Computed values

Ru(0001), with a full layer of H in fcc hollows, C atom (in C6H18N3Sn; bonded to 3 H and N; one of 6 alike) of reacted Sn(NMe2)4 (split into C6H18N3Sn (on Ru) and C2H7N (with H from the slab, with no bond to the surface)), coverage 0.99 per nm² / PBEsol ΔSCF on r2SCAN+rVV10 geometries (remark: not checked against measurements; other products may be lower; the hole is probably overscreened in this small cell; a charge-transfer final state, so the main line may lie higher) / Fermi-referenced carbon 1s binding energy plus the adsorbate-free surface's work function, minus the 1s binding energy of carbon bonded to 3 H and N in gaseous Sn(NMe2)4: -0.52 eV
cubic diamond (C), substitutional Hf impurity (Hf_C), net spin moment: 0 μB for charge 0, 1 μB for charge -1 / r²SCAN (remark: the carrier changes its orbital on the way; one charge would lose its carrier to a band; from an extrapolated curve; such barriers missed their lab check, and real ones can be far lower) / classical electron capture barrier at charge 0 from the configuration coordinate diagram: 0.13 eV
monoclinic P21/c ZrO2 co-doped with La (6.25%) and Ta (6.25%) on the cation sublattice, coherent with the (001) plane of the polar phase at 0% biaxial strain, in its own most stable orientation, one SQS supercell (Zr28La2Ta2O64) / GGA-PBEsol (remark: not checked against measurements) / shortest pseudocubic lattice parameter: 5.086 Å / intermediate pseudocubic lattice parameter: 5.276 Å / longest pseudocubic axis: 5.304 Å
Mo5Si3 [I4/mcm], Si vacancy, site of multiplicity 8 and symmetry m.2m / r2SCAN + dilute-defect thermodynamics with r2SCAN vibrations (remark: this method missed its lab check on diffusion in compounds) / lg c_d at thermal equilibrium, 400 °C, stoichiometric material, c_d per lattice site: -16.1 / lg c_d at thermal equilibrium, 400 °C, +0.2 at.% Mo off stoichiometry, c_d per lattice site: -12.1 / lg c_d at thermal equilibrium, 400 °C, +0.2 at.% Si off stoichiometry, c_d per lattice site: -20.6
amorphous phase of In-Ga-Zn-O with 1:2:1 cation stoichiometry, Zn atom (neighbours O at 1.96, 2.00 and 2.00 Å; H at 1.64 Å; nearest metal Zn at 2.89 Å; 1.64 Å from the defect) at an O vacancy holding two H (charge 0; as two H on metals; the missing O was bonded to 1 Ga and 3 Zn; nearest metals Zn at 1.7 Å, Zn at 1.9 Å, Zn at 1.9 Å, Ga at 2.4 Å and In at 3.5 Å) / HSE06 ΔSCF on r2SCAN geometries (remark: not checked against measurements; a learned potential made the glass; includes a lasting rearrangement of the glass) / Zn 2p XPS binding energy shift vs. the mean over Zn atoms in the defect-free film: 0.47 eV
MgCp2 adsorbed on β-Si3N4(0001) with 6.0 NH2 and 6.0 NH per nm², coverage 0.67 per nm², intact / RPBE-D3//r2SCAN+rVV10 (remark: not checked against measurements; partly dissociated, with a bond stretched by over 18%) / E_slab+ads − E_slab − E_ads,free: -0.90 eV
methylated amorphous SiO2 with 2.8 × 10¹⁴ Si-CH3/cm² and 1.4 × 10¹⁴ OH/cm² (SiOCH model), reaction O-H* + MoO2Br2 → O-MoOBr2(OH)*, surface cell area 1.45 nm², p = 10 Pa / transition-state theory on rev-vdW-DF2//r2SCAN+rVV10 (remark: this method missed its lab check on sticking probabilities; one patch of a glass that a learned potential made; the product can fall back, so it assumes a further step that takes 1 s; the slab may have a lower form; with estimated vibrations) / log10 of the site-normalised net rate (s⁻¹) at 150 °C, parallel reactions not considered: -9.8 / log10 of the site-normalised net rate (s⁻¹) at 250 °C, parallel reactions not considered: -10.7 / log10 of the site-normalised net rate (s⁻¹) at 350 °C, parallel reactions not considered: -11.3 / log10 of the site-normalised net rate (s⁻¹) at 450 °C, parallel reactions not considered: -11.7
amorphous phase of In-Ga-Zn-O with 10:1:1 cation stoichiometry, O atom (bonded to 3 In and 1 Zn; to 2 In and 1 Zn without the defect; 2.65 Å from the defect) at interstitial H (charge -1; as H on metal; nearest metals Zn at 1.8 Å, In at 2.0 Å, In at 2.1 Å, Zn at 3.2 Å and In at 3.3 Å) / HSE06 on r2SCAN geometries (remark: such values missed their lab check; a learned potential made the glass; usually not the lowest form at this charge) / electric quadrupole coupling constant C_Q of the O-17 nucleus: 2.56 MHz
Mo monomer on Cu(111) with a quarter of the first-layer atoms replaced by Al / GGA-PBEsol (remark: the same calculation in r2SCAN+rVV10 missed its lab check on metal adatoms; the added element's arrangement is assumed) / E_ad, free-atom reference (negative for exothermic adsorption): -3.083 eV
isolated system of one neutral cesium atom and one neutral platinum atom, lowest-energy spin-unrestricted solution found / scalar-relativistic Hartree-Fock (remark: unlike r2SCAN's) / difference between the numbers of majority- and minority-spin electrons at 0.9 Å: 3
monolayer MoS2, after replacing 2.9 S per nm² by Cl, reaction S(surface) + 1/2 Cl2(g) → Cl(surface) + 1/2 S2(g), 1.40 nm² cell / r2SCAN+rVV10 (remark: not checked against measurements) / average reaction energy from zero to this coverage: 1.51 eV
Mo monomer on Co(0001) with a quarter of the first-layer atoms replaced by Al / transition-state theory on RPBE (remark: not checked against measurements; the added element's arrangement is assumed; the prefactor is assumed, and may be tenfold off) / surface exchange rate per path for the adatom at 25 °C: 5.2e-12 s⁻¹ / surface exchange rate per path for the adatom at 100 °C: 3.2e-07 s⁻¹ / surface exchange rate per path for the adatom at 250 °C: 0.090 s⁻¹ / surface exchange rate per path for the adatom at 400 °C: 94 s⁻¹